Computed values

## La5Zn2Ga [I4/mcm, No. 140]
r2SCAN results
unscreened plasma frequency: 1.91 eV
rms Fermi velocity ⟨v_F²⟩^(1/2): 2.23 ×10⁵ m/s
figure of merit ρ_0λ: 33.2 ×10⁻¹⁶ Ω m²
minimum unscreened plasma frequency: 1.48 eV
highest plasma frequency ω_p in any direction: 2.09 eV
electrical resistivity times electron mean free path (ρ·λ) for transport along the best axis: 28.1 ×10⁻¹⁶ Ω m²

## YMg2Ru [Cmcm, No. 63]
r2SCAN results
unscreened plasma frequency: 3.87 eV
rms Fermi velocity ⟨v_F²⟩^(1/2): 4.49 ×10⁵ m/s
figure of merit ρ_0λ: 16.0 ×10⁻¹⁶ Ω m²
minimum unscreened plasma frequency: 3.65 eV
highest plasma frequency ω_p in any direction: 4.05 eV
electrical resistivity times electron mean free path (ρ·λ) for transport along the best axis: 13.3 ×10⁻¹⁶ Ω m²

## Sc3Pt3Zn [Cmcm, No. 63]
r2SCAN results
unscreened plasma frequency: 3.40 eV
rms Fermi velocity ⟨v_F²⟩^(1/2): 3.53 ×10⁵ m/s
figure of merit ρ_0λ: 17.0 ×10⁻¹⁶ Ω m²
minimum unscreened plasma frequency: 1.93 eV
highest plasma frequency ω_p in any direction: 5.18 eV
electrical resistivity times electron mean free path (ρ·λ) for transport along the best axis: 8.20 ×10⁻¹⁶ Ω m²

## Ca2CuSi [Amm2]
r2SCAN results
unscreened plasma frequency: 3.26 eV
rms Fermi velocity ⟨v_F²⟩^(1/2): 4.63 ×10⁵ m/s
figure of merit ρ_0λ: 22.8 ×10⁻¹⁶ Ω m²
minimum unscreened plasma frequency: 2.59 eV
highest plasma frequency ω_p in any direction: 3.84 eV
electrical resistivity times electron mean free path (ρ·λ) for transport along the best axis: 19.0 ×10⁻¹⁶ Ω m²

## Zr8Co2Rh [C2/m, No. 12]
r2SCAN results
unscreened plasma frequency: 2.26 eV
rms Fermi velocity ⟨v_F²⟩^(1/2): 2.46 ×10⁵ m/s
figure of merit ρ_0λ: 25.7 ×10⁻¹⁶ Ω m²
minimum unscreened plasma frequency: 2.02 eV
highest plasma frequency ω_p in any direction: 2.45 eV
electrical resistivity times electron mean free path (ρ·λ) for transport along the best axis: 23.3 ×10⁻¹⁶ Ω m²

## La12Co5Pt [C2/m, No. 12]
r²SCAN+rVV10 results
unscreened plasma frequency: 2.65 eV
rms Fermi velocity ⟨v_F²⟩^(1/2): 3.01 ×10⁵ m/s
figure of merit ρ_0λ: 22.8 ×10⁻¹⁶ Ω m²
minimum unscreened plasma frequency: 2.03 eV
highest plasma frequency ω_p in any direction: 2.92 eV
electrical resistivity times electron mean free path (ρ·λ) for transport along the best axis: 19.4 ×10⁻¹⁶ Ω m²

## V2CoNiIr2Al2 [P-4m2]
r2SCAN results
unscreened plasma frequency: 2.85 eV
rms Fermi velocity ⟨v_F²⟩^(1/2): 2.73 ×10⁵ m/s
figure of merit ρ_0λ: 19.2 ×10⁻¹⁶ Ω m²
minimum unscreened plasma frequency: 2.57 eV
highest plasma frequency ω_p in any direction: 3.35 eV
electrical resistivity times electron mean free path (ρ·λ) for transport along the best axis: 14.5 ×10⁻¹⁶ Ω m²

## La2HfIr4Ge3 [P-4m2, No. 115]
r2SCAN results
unscreened plasma frequency: 3.07 eV
rms Fermi velocity ⟨v_F²⟩^(1/2): 4.17 ×10⁵ m/s
figure of merit ρ_0λ: 22.7 ×10⁻¹⁶ Ω m²
minimum unscreened plasma frequency: 2.36 eV
highest plasma frequency ω_p in any direction: 3.37 eV
electrical resistivity times electron mean free path (ρ·λ) for transport along the best axis: 18.8 ×10⁻¹⁶ Ω m²

## ZrRh4Zn2Si [P4/mmm, No. 123]
r2SCAN results
unscreened plasma frequency: 3.35 eV
rms Fermi velocity ⟨v_F²⟩^(1/2): 5.62 ×10⁵ m/s
figure of merit ρ_0λ: 26.6 ×10⁻¹⁶ Ω m²
minimum unscreened plasma frequency: 2.97 eV
highest plasma frequency ω_p in any direction: 4.02 eV
electrical resistivity times electron mean free path (ρ·λ) for transport along the best axis: 16.5 ×10⁻¹⁶ Ω m²

## Mg3Pd6Cu [P21/m]
r2SCAN results
unscreened plasma frequency: 3.98 eV
rms Fermi velocity ⟨v_F²⟩^(1/2): 6.25 ×10⁵ m/s
figure of merit ρ_0λ: 20.8 ×10⁻¹⁶ Ω m²
minimum unscreened plasma frequency: 3.30 eV
highest plasma frequency ω_p in any direction: 4.29 eV
electrical resistivity times electron mean free path (ρ·λ) for transport along the best axis: 18.0 ×10⁻¹⁶ Ω m²

## Zr5Zn2Sb [I4/mcm, No. 140]
r2SCAN results
unscreened plasma frequency: 2.09 eV
rms Fermi velocity ⟨v_F²⟩^(1/2): 2.33 ×10⁵ m/s
figure of merit ρ_0λ: 29.5 ×10⁻¹⁶ Ω m²
minimum unscreened plasma frequency: 1.97 eV
highest plasma frequency ω_p in any direction: 2.31 eV
electrical resistivity times electron mean free path (ρ·λ) for transport along the best axis: 25.3 ×10⁻¹⁶ Ω m²

## ordered Mg0.5Zn0.5 [Pnma, No. 62]
r2SCAN results
unscreened plasma frequency: 6.60 eV
rms Fermi velocity ⟨v_F²⟩^(1/2): 10.4 ×10⁵ m/s
figure of merit ρ_0λ: 12.4 ×10⁻¹⁶ Ω m²
minimum unscreened plasma frequency: 6.03 eV
highest plasma frequency ω_p in any direction: 7.15 eV
electrical resistivity times electron mean free path (ρ·λ) for transport along the best axis: 11.0 ×10⁻¹⁶ Ω m²

## strontium monogermanide [Pnma, No. 62]
r2SCAN results
unscreened plasma frequency: 2.15 eV
rms Fermi velocity ⟨v_F²⟩^(1/2): 4.74 ×10⁵ m/s
figure of merit ρ_0λ: 52.8 ×10⁻¹⁶ Ω m²
minimum unscreened plasma frequency: 1.66 eV
highest plasma frequency ω_p in any direction: 2.54 eV
electrical resistivity times electron mean free path (ρ·λ) for transport along the best axis: 39.0 ×10⁻¹⁶ Ω m²

## Ta4Ga2N [Pbam]
r2SCAN results
unscreened plasma frequency: 3.46 eV
rms Fermi velocity ⟨v_F²⟩^(1/2): 4.67 ×10⁵ m/s
figure of merit ρ_0λ: 20.1 ×10⁻¹⁶ Ω m²
minimum unscreened plasma frequency: 2.33 eV
highest plasma frequency ω_p in any direction: 4.86 eV
electrical resistivity times electron mean free path (ρ·λ) for transport along the best axis: 10.9 ×10⁻¹⁶ Ω m²

## Nb2Au [P4/nmm, No. 129]
r2SCAN results
unscreened plasma frequency: 4.53 eV
rms Fermi velocity ⟨v_F²⟩^(1/2): 4.32 ×10⁵ m/s
figure of merit ρ_0λ: 11.4 ×10⁻¹⁶ Ω m²
minimum unscreened plasma frequency: 4.51 eV
highest plasma frequency ω_p in any direction: 4.57 eV
electrical resistivity times electron mean free path (ρ·λ) for transport along the best axis: 10.8 ×10⁻¹⁶ Ω m²

## ordered CuSe0.5S0.5 [P-4m2, No. 115]
r2SCAN results
unscreened plasma frequency: 5.20 eV
rms Fermi velocity ⟨v_F²⟩^(1/2): 4.90 ×10⁵ m/s
figure of merit ρ_0λ: 9.67 ×10⁻¹⁶ Ω m²
minimum unscreened plasma frequency: 4.64 eV
highest plasma frequency ω_p in any direction: 5.46 eV
electrical resistivity times electron mean free path (ρ·λ) for transport along the best axis: 8.83 ×10⁻¹⁶ Ω m²